| compound | system | functional | remark | isotropic component of the tin-119 hyperfine tensor [MHz] | anisotropic part (A∥ − a)/2 of the ¹¹⁹Sn hyperfine interaction [MHz] |
|---|---|---|---|---|---|
| tetragonal rutile tin dioxide | carbon-for-oxygen substitution (CO), charge +3, spin 1/2, about C1 symmetry, nucleus: Sn with 4 O at 1.96 to 2.12 Å and 1 C at 2.18 Å, 2.18 Å from the atom with the most spin | DFT-HSE06 | this charge is never the stable one; a lower, rearranged state exists; the isotropic part lacks core polarization | -2644 | -82.6 |